First-principles data

[r2SCAN] Be2PbRb2F8 (R-3m): electron effective mass in the ab plane = 1.3 mₑ, electron effective mass along the c axis = 2.8 mₑ
[r2SCAN] Cu2BiGdO2S2 (P4mm): electron effective mass in the ab plane = 0.23 mₑ, electron effective mass along the c axis = 0.71 mₑ
[r2SCAN+rVV10] C11H13N5 (P-1): me* at 5° from c = 7.8 mₑ, me* (6° from [1−10]) = 17 mₑ, me* (22° from [110]) = 46 mₑ
[r2SCAN+rVV10] C8H24AsGaSi2 (P-1): me* (21° from [1−10]) = 0.49 mₑ, electron effective mass me* at 19° from the (001) normal = 0.54 mₑ, me* (8° from [110]) = 0.57 mₑ
[r2SCAN+rVV10] Mg2Cs2Po3 (C2/m): a-axis electron effective mass = 0.19 mₑ, me*[010] = 0.19 mₑ, electron effective mass perpendicular to the ab plane = 0.23 mₑ
[r2SCAN] K2PbO2 (P-1): me* (7° from [01−1]) = 0.52 mₑ, effective electron mass at 28° to the a* axis = 1.1 mₑ, me* (9° from [111]) = 1.5 mₑ
[r2SCAN+U] MoSrSiO5 (C2/c): electron effective mass along the c axis = 0.90 mₑ, effective mass of electrons normal to the (100) plane = 14 mₑ
[r2SCAN] MoLaB4 (Pbam): a-axis electron effective mass = 0.58 mₑ, me*[010] = 0.65 mₑ, electron effective mass along the c axis = 0.78 mₑ
[r2SCAN+U] V3TiO8 (Cc): me*[010] = 2.1 mₑ, me* at 3° from c = 3.5 mₑ
[r2SCAN] NpRb2F7 (C2/c): electron effective mass along the c axis = 8.3 mₑ
[r2SCAN+rVV10] FrRbO2 (C2/c): electron effective mass at 3° from the a axis = 0.56 mₑ, electron effective mass me* at 3° from the (001) normal = 0.92 mₑ, me*[010] = 3.2 mₑ
[r2SCAN+U] CuFeO5P (Pnma): me*[010] = 20 mₑ
[r2SCAN] GdFrO2 (P63/mmc): electron effective mass in the ab plane = 0.37 mₑ, electron effective mass along the c axis = 0.79 mₑ
[r2SCAN] CuAgCa2F8 (P-1): electron effective mass along [1−10] = 6.5 mₑ
[r2SCAN] BaHfB2O6 (R-3): electron effective mass in the ab plane = 0.92 mₑ, electron effective mass along the c axis = 2.8 mₑ
[r2SCAN+rVV10] SnLiCsCl6 (P312): electron effective mass in the ab plane = 1.8 mₑ, electron effective mass along the c axis = 1.3 mₑ